Calculated properties

Crystal  Space group  System  Theory  Remark  E_f [eV atom⁻¹]
ordered Cu2GeSe1.5S1.5  Pmm2, #25  Pmm2-type order, 56% pairs of dissimilar atoms  DFT-LDA  doubtful: it includes the strain energy of another functional's geometry  -0.32